ωB97X-D3(BJ) predicts that the ligand-exchange pathway from CuI + Al(CH3)3 to Cu(CH3) + Al(CH3)2I in the gas phase has a r_Cu–C (new bond in product 1) of 1.91 Å, a Mayer bond order of the new Cu-C bond in the first product of 1.11, a first product's Hirshfeld charge on copper of 0.27 e, a new Al–I bond length in the second product of 2.47 Å, an Al-I Mayer BO (bond formed, product 2) of 1.13 and a Hirshfeld partial charge q(Al) in the second product of 0.53 e. ωB97X-D3(BJ) gives gaseous CuCp(PH3) (name: (cyclopentadienyl)(phosphine)copper) a central atom–ligand distance d(Cu–C) of 2.208 Å, a Cu–P distance of 2.129 Å and a Cp–Cu–P bond angle of 180 °. ωB97X-D3(BJ) predicts that gaseous Cu(CO)2⁺ (singlet, cation of: dicarbonylcopper) has a central atom–ligand distance d(Cu–C) of 1.935 Å and a C–Cu–C valence angle of 180 °. ωB97X-D3(BJ) predicts that gaseous CuEt⁻ (doublet, anion of: ethylcopper) has a central atom–ligand distance d(Cu–C) of 1.979 Å. ωB97X-D3(BJ) predicts that gaseous CuMe (name: methylcopper) has a Cu–C distance of 1.906 Å.